Calculated properties

* vanadium tantalum niobium carbide (VTaNbC3) (P3m1), vanadium-site hafnium (Hf_V), 1/4 substitution: WC density of states within about 0.4 eV of the Fermi level 0.392 states/eV per atom
* Ta-Ga-Al compound TaGa2Al (I-4m2): DFT-PBEsol volume 15.6 Å³/atom